compound  symmetry  system  method  remark  result
gas-phase reaction WO2I → WO2 + I  -  -  a collision-limit estimate on CCSD(T)//PBE0-D3(BJ) with Lindemann falloff  not checked against measurements  log10 of an upper bound on the rate constant in s⁻¹ (300 °C, in 100 Pa of N2) -16.0
OH-covered a-SiO2 with 4.1 OH nm⁻²  -  reaction O-H* + (O)2Sn(NMe2)2* → (O)3Sn(NMe2)* + HNMe2 (later ligand exchange; following O-H* + Sn(NMe2)4 → O-Sn(NMe2)3* + HNMe2 and then O-H* + O-Sn(NMe2)3* → (O)2Sn(NMe2)2* + HNMe2; the grafted Sn is bonded to two O of the surface), 1.45 nm² cell  rev-vdW-DF2//r²SCAN+rVV10  r2SCAN+rVV10 missed its lab check on barriers; may be largely strain; one patch of a glass that a learned potential made  activation barrier 0.28 eV; reverse barrier (from the adsorbed products) 0.99 eV; overall barrier (largest rise from any state to a later one, desorption included) 1.32 eV
zinc-blende gallium arsenide  -  Fe interstitial, neutral, 2 unpaired electrons, 1e20 defects/cm³  PBEsol (partly with r²SCAN force constants) + T-matrix and Boltzmann transport  the same calculation in r2SCAN missed its lab check; leaves out scattering by the defect's spin or reorientation  lattice thermal conductivity at 300 K (free paths limited by boundaries to 20 nm) 4.83 W/(m K); lattice thermal conductivity at 300 K (free paths limited by boundaries to 100 nm) 9.01 W/(m K); lattice thermal conductivity at 300 K (free paths limited by boundaries to 1000 nm) 15.1 W/(m K)
initially bare Si0.5Ge0.5(100), with buckled dimers (p(2×2)), after adsorbing 8.2 Br per nm²  -  reaction Br(g) → Br(surface), 1.23 nm² cell  rev-vdW-DF2//r²SCAN+rVV10  r2SCAN+rVV10 missed its lab check on metals; a rebuilt layer, which a real surface needn't reach; one random arrangement of the alloy  mean reaction energy (from zero up to this coverage) -2.94 eV
amorphous In-Zn mixed oxide with a molar In-to-Zn ratio of 1:2  -  interstitial H (charge 0; as H on metal; nearest metals Zn at 1.7 Å, In at 2.2 Å, Zn at 2.3 Å, Zn at 2.7 Å and In at 3.2 Å)  LAK on r²SCAN geometries  not checked against measurements; a learned potential made the glass; the structure isn't a minimum in HSE06; this form is never the stable one in HSE06  standard deviation of the whole ESR pattern from In, Ga and H hyperfine splittings 20.3 mT; standard deviation of the whole ESR pattern from In, Ga and H hyperfine splittings (without the nucleus that adds most) 15.0 mT; participation ratio of the spin (as a share of a cell of about 160 atoms) 0.061
beta-gallium oxide  #12  substitutional Ag impurity at the Ga site, on the Ga site with 6 O neighbours at a mean 2.00 Å, net spin 1 μB at charge +1 and 2 μB at charge 0  r²SCAN  such barriers missed their lab check, and real ones can be far lower  classical capture barrier from the configuration-coordinate curves (electron capture at charge +1) 0.66 eV; Marcus capture barrier (electron capture at charge +1) 0.97 eV
bcc W(110) with a single N adatom per supercell  -  114 Å² surface cell  r²SCAN  -  mean W-N bond length between added atoms and the substrate 2.02 Å
gaseous Mo(C2Me2)(CO)4⁺  -  cation of: (2-butyne)tetracarbonylmolybdenum  ωB97M-V//ωB97X-D3(BJ)  -  ground-state spin multiplicity 2
baddeleyite-type hafnium oxide  -  substitutional As impurity at the Hf site, charge 0, spin 1/2, about C1 symmetry, nucleus: O with 1 As at 1.79 Å and 2 Hf at 2.13 to 2.18 Å, 1.79 Å from the atom with the most spin  DD-PBE0 on HSE06 geometries  this charge is never the stable one  isotropic ¹⁷O hyperfine coupling a -27.6 MHz; axial ¹⁷O hyperfine coupling b (A∥ = a + 2b) -15.9 MHz; quadrupole coupling eQVzz/h of ¹⁷O -6.31 MHz; net spin on the atom (in its Voronoi cell) 0.087 electrons
clean (111) surface of copper  -  reaction Hf(NMe2)4 → C8H23HfN4* + H* (by C-H scission; Hf(NMe2)4 = tetrakis(dimethylamido)hafnium) at a full inhibitor layer of pyridine (bound by pyridine → C5H4N* + ½ H2; 4.7 per nm²), 1.48 nm² cell  r²SCAN+rVV10  not checked against measurements; a product has no bond to the surface, and might desorb; the inhibitors move aside, over an unknown barrier  reaction energy (from the separated reactants to the adsorbed products) 1.38 eV
amorphous Al2O3 with 7.2 OH per nm²  -  reaction MoCl5 → MoCl4* + Cl* at a full inhibitor layer of isopropanol (bound by iPrOH + OH* → C3H7O* + H2O; 3.6 per nm²), less one molecule per cell,, 1.11 nm² cell  optB88-vdW//r²SCAN+rVV10  not checked against measurements; a product has no bond to the surface, and might desorb; a surface atom is drawn up, over an unknown barrier; one patch of a glass that a learned potential made; other bonds change too; the slab has a lower form  reaction energy (from the separated reactants to the adsorbed products) -1.83 eV
amorphous InGaZnO4 of low density (4.75 g/cm³)  -  O atom (neighbours Zn at 1.92 Å (which has 4 O), In at 2.04 Å (4 O), In at 2.11 Å (5 O); 3.0 Å from the defect) at an O vacancy (charge 0; the missing O was bonded to 2 In and 1 Ga; nearest metals Ga at 1.6 Å, In at 1.8 Å, In at 2.4 Å, Ga at 3.4 Å and In at 3.6 Å)  HSE06 on r²SCAN geometries  such values missed their lab check; a learned potential made the glass  quadrupole coupling C_Q of ¹⁷O 5.10 MHz; field-gradient asymmetry η 0.57
rearranged form of fluorinated rutile TiO2(110), with terminal F and bridging F, after replacing 1.7 O per nm² by 2 F each  -  removal of one surface atom as TiF4(g), 1.15 nm² cell  RPBE//r²SCAN+rVV10  not checked against measurements; a rebuilt layer, which a real surface needn't reach; an upper bound; sensitive to the slab's thickness  removal energy (at the easiest site found, with any ligands taken from the surface) 0.34 eV
the second transition state in the aqueous cleavage of the Si-C bond of Si(OH)3-CH2CH2SiH3 (a cluster model of SiC or SiCO) by OH⁻  -  3 further explicit waters, etchant at 1 mol/L, associative path; at this point: Si-C breaks and H transfer  B3LYP-D4/C-PCM  -  Si-C distance (bond to the leaving group) 2.790 Å; magnitude of the imaginary frequency 339 cm-1
neutral loss of CH2OH on electron ionization of gaseous C2F5CH2OH (products: C2F5⁺ + CH2OH + 2 e⁻)  -  parent molecule: 2,2,3,3,3-pentafluoro-1-propanol  PBE0-D3(BJ)//ωB97X-D3(BJ)  -  thermochemical threshold energy at 0 K 13.01 eV
clean (110) surface of molybdenum  -  butanoic acid adsorbed, 1.12 nm² cell  rev-vdW-DF2//r²SCAN+rVV10  this method missed its lab check on desorption  molecular adsorption energy (negative if bound) -1.79 eV